Computed values

r²SCAN run on Cu2HgPbS2Se2 [Fmm2] (remark: without LO-TO splitting) finished: ω_max(Γ) = 272 cm⁻¹
HSE06+D3 run on SiHF3 [No. 36], at 4.5 GPa (remark: without LO-TO splitting) finished: ω_max(Γ) = 2456 cm⁻¹
HSE06 run on Ta4W [No. 166], -4.5% uniaxial strain along [11-20] (remark: without LO-TO splitting) finished: ω_max(Γ) = 181 cm⁻¹
PET-MAD-S 1.6 (machine-learned potential) run on Ta7Pt [No. 139], -1% uniaxial strain along [100] (remark: without LO-TO splitting) finished: ω_max(Γ) = 169 cm⁻¹
PBEsol run on CaCdAsH [No. 186], on the lattice of CaCdPH (remark: without LO-TO splitting) finished: ω_max(Γ) = 1386 cm⁻¹
r²SCAN run on ZrTiCo2Cu2In2 [No. 115] (remark: without LO-TO splitting) finished: ω_max(Γ) = 237 cm⁻¹
SevenNet-l3i5 (machine-learned potential) run on SrTaPt [No. 129] (remark: doubtful: it relaxed to a cell whose proportions differ from the given one's by over 8%; without LO-TO splitting) finished: ω_max(Γ) = 155 cm⁻¹
PBEsol run on In5As3SO2 [No. 25], +1.6% uniaxial strain along [100] (remark: without LO-TO splitting) finished: ω_max(Γ) = 498 cm⁻¹